Task: estimate the LDA result for Mg2SiO4 [P-3m1] (at 7.5 GPa) (remark: doubtful: it includes the strain energy of another functional's geometry).
Answer: H − H(Pnma) 61.80 meV atom⁻¹